Simulation summary

With LAK on r2SCAN geometries, we obtain for a Zn atom (bonded to 4 O; 2.86 Å from the defect) at interstitial H (charge +1; as a hydroxyl; nearest metals Zn at 2.2 Å, Zn at 2.3 Å, Zn at 2.5 Å, Zn at 2.8 Å and Zn at 2.9 Å) in a-InZnO (In:Zn = 1:5) (remark: such values missed their lab check; a learned potential made the glass) a quadrupole coupling C_Q of ⁶⁷Zn of 17.8 MHz.
With PBE0-D3(BJ)//ωB97X-D3(BJ), we obtain for the gas-phase ion-pair formation e⁻ + As(OH)(OiPr)2 → As(OH)(OiPr)⁻ + OiPr⁺ (rearranged) + e⁻ (remark: not checked against measurements) a thermochemical threshold energy at 0 K of 8.12 eV.
Calculations on an ordered monolayer of the thiol C7H8S (R-SH → RS* + ½ H2, R = benzyl) on bare Ag(111) with optB88-vdW on rev-vdW-DF2 geometries (remark: this kind of calculation missed its lab check; without the metal adatoms that real thiolates bind) yield a packing density with the lowest energy per molecule (out of 3.47, 3.97 and 4.63) of 4.63 molecules/nm².
Calculations on an In atom (bonded to 6 O; 2.96 Å from the defect) at interstitial H (charge -1; as H on metal; nearest metals In at 1.8 Å, In at 1.9 Å, In at 3.0 Å, In at 3.5 Å and Zn at 3.6 Å) in amorphous In-Zn oxide (In:Zn = 5:1) with r2SCAN meta-GGA (remark: not checked against measurements; a learned potential made the glass; usually not the lowest form at this charge; without the cell's charged background, about 0.2 eV higher per unit of positive charge; with the core hole its sign may differ) yield an initial-state In 1s binding-energy shift (relative to its element's mean in the defect-free film) of 0.05 eV and an initial-state In 1s binding-energy shift (relative to the same atom without the defect) of 0.09 eV.
With RPBE ΔSCF on r2SCAN+rVV10 geometries, we obtain for a C atom (bonded to 3 H and C; one of 6 alike) of intact adsorbed W(NtBu)2(NMe2)2 on clean, distorted cubic TaN(100) surface (coverage 0.65 per nm²) (remark: its lab check passed, but had no case like this; the thin slab distorts; the surface is metastable, as it has a lower form; the slab is probably too thin, so it may be 0.4 eV off; at best metastable, as a reacted form is lower; a bond of the surface opens; the hole is probably overscreened in this small cell; a charge-transfer final state, so the main line may lie higher) a core-level C 1s binding energy (from the Fermi level, calibrated to one measured line) of 285.85 eV.
With RPBE//r2SCAN+rVV10, we obtain for the reaction O-H* + O-BH2* → (O)2BH* + H2 (later ligand exchange; following O-H* + BH3 → O-BH2* + H2; the grafted B is bonded to one O and one OH of the surface) on amorphous SiO2 with a surface OH density of 4.1 nm⁻² (1.45 nm² cell) (remark: not checked against measurements; one patch of a glass that a learned potential made) a reaction energy (to the separated products) of -1.23 eV, a reaction energy (to the adsorbed products, before desorption) of -1.21 eV and a desorption energy of the gaseous product of -0.02 eV.
Calculations on Ti on Hf's site in HfZrO4 (Pc) (net spin 1 μB at charge +1 and 0 μB at charge 0) with HISS (remark: the same atoms are lower as another defect; such values missed their lab check) yield a relaxation energy (charge +1, from the geometry of charge 0) of 1.36 eV, a Huang Rhys factor (charge +1, from the geometry of charge 0) of 39, an effective phonon energy (charge +1, along the +1/0 configuration coordinate) of 30 meV, a relaxation energy (charge 0, from the geometry of charge +1) of 1.48 eV, a Huang Rhys factor (charge 0, from the geometry of charge +1) of 41 and an effective phonon energy (charge 0, along the +1/0 configuration coordinate) of 32 meV.
Calculations on the Si_Cu–Ti_Cu defect pair in Cu (Fm-3m, No. 225) (108-site supercell) with PBEsol on rescaled r2SCAN geometries (remark: not checked against measurements; only an order of magnitude, with no vibrational entropy) yield a log10 of the equilibrium pairing constant (the pairs' concentration over the product of the lone atoms', all per host atom, in dilute solution at 100 °C) of 2.0 and a log10 of the equilibrium pairing constant (the pairs' concentration over the product of the lone atoms', all per host atom, in dilute solution at 400 °C) of 1.8.
Calculations on the second transition state in the aqueous oxidation of the Si-Si bond of SiH(OH)-SiH2 in the ring SiH(OH)(SiH2)3 (a cluster model of amorphous silicon) by H2O2 (3 further explicit waters, etchant at 1 mol/L, multistep oxidation; at this point: Si-O forms, Si-Si breaks, O-O breaks and 4 H transfers) with B3LYP-D4/C-PCM yield a Si-Si distance (bond to the leaving group) of 2.499 Å and a magnitude of the imaginary frequency of 242 cm-1.
Calculations on a surface Ti atom (bonded to 5 N, and to Si of the adsorbate; level with the adsorbate-free surface's top heavy atom) beside the adsorbed product of the step SiH3(NiPr2) → SiH3* + NiPr2* on clean (100)-oriented TiN surface (coverage 0.86 per nm²) with r2SCAN on r2SCAN+rVV10 geometries (remark: the product may have lower forms) yield a Bader charge of Ti (ground state) of 1.80 e and a Bader charge of Ti (with the core hole, counting its charge) of 1.41 e.
With r2SCAN+rVV10, we obtain for bare TiO2-terminated tetragonal SrTiO3(001) after adsorption of 14.9 HF per nm² (1.21 nm² cell) (remark: a rebuilt layer, which a real surface needn't reach) a mean Bader charge (added H bonded to 1 O) of 0.63 e and a mean H-O bond length (added H bonded to 1 O) of 0.972 Å.
With LAK on r2SCAN geometries, we obtain for an O atom (neighbours Ga at 1.86 Å (which has 5 O), In at 2.06 Å (6 O), In at 2.06 Å (3 O); 3.83 Å from the defect) at an O vacancy (charge +1; the missing O was bonded to 1 In and 2 Ga; nearest metals In at 2.1 Å, Ga at 2.2 Å, Ga at 2.4 Å, Ga at 2.8 Å and Ga at 2.8 Å) in a-InGaO (In:Ga = 1:5) (remark: a learned potential made the glass; this form is never the stable one in HSE06) a net s spin on the atom (in its PAW sphere) of 0.008 electrons and a net p spin on the atom (in its PAW sphere) of 0.061 electrons.
Calculations on an O atom (bonded to 2 In and 2 Zn; 3.36 Å from the defect) at an O vacancy with one H 2.5 Å away (charge -1; as H on metal; the missing O was bonded to 2 In and 2 Zn; the metals nearest to the vacant site are In at 1.7 Å, Zn at 1.8 Å, In at 2.1 Å, Zn at 2.3 Å and Ga at 3.4 Å) in InGaZnO4 (amorphous, low density, 5.24 g/cm³) with r2SCAN meta-GGA (remark: not checked against measurements; a learned potential made the glass; it may ionize in a larger cell; metals trap two of the electrons, and in HSE06 such forms are almost never as stable as charge +1; without the cell's charged background, about 0.2 eV higher per unit of positive charge; with the core hole its sign may differ) yield an initial-state O 1s binding-energy shift (relative to its element's mean in the defect-free film) of -0.41 eV and an initial-state O 1s binding-energy shift (relative to the same atom without the defect) of -0.12 eV.
With r2SCAN on r2SCAN+rVV10 geometries, we obtain for the reaction Si-N + HBr → Si-Br + H-N of one molecule with one Si-N bond in Si4O5N2 with an amorphous structure (at one 1.73 Å bond picked as typical, with the attacked Si bonded to 2 O and 2 N, and the leaving N to 3 Si at angles of 123° and 125° to the bond) (remark: the same calculation in r2SCAN+rVV10 missed its lab check on reaction energies; a learned potential made the glass; the attacked bond doesn't fully break) a reaction energy (from the free gas and the empty glass, negative if favourable) of 0.96 eV.
Calculations on an arsenic-on-gallium antisite defect neighboring a zinc-for-gallium substitution (As_Ga–Zn_Ga) in cubic GaAs (in its lowest form at each charge) with r2SCAN meta-GGA yield a lowest principal value of the elastic dipole (positive if it expands the crystal) (charge +1, Fermi level at the valence band top) of 1.7 eV, a middle principal value of the elastic dipole (positive if it expands the crystal) (charge +1, Fermi level at the valence band top) of 1.8 eV and a highest principal value of the elastic dipole (positive if it expands the crystal) (charge +1, Fermi level at the valence band top) of 1.8 eV.
Calculations on a Cl atom (bonded to 3 W of the surface) of the adsorbed product of the step SiCl4 → SiCl3* + Cl* on bare W(110) slab (coverage 0.88 per nm²) with r2SCAN ΔSCF on r2SCAN+rVV10 geometries (remark: not checked against measurements; the product may have lower forms) yield a core-level Cl 2p3/2 binding-energy shift (relative to Cl bonded to Si in gaseous SiCl4, after adding the adsorbate-free surface's work function) of -2.27 eV, an initial-state part of the Cl 2p3/2 shift (relative to Cl bonded to Si in gaseous SiCl4, after adding the adsorbate-free surface's work function) of 1.04 eV and a final-state (screening) part of the Cl 2p3/2 shift (relative to Cl bonded to Si in gaseous SiCl4, after adding the adsorbate-free surface's work function) of -3.31 eV.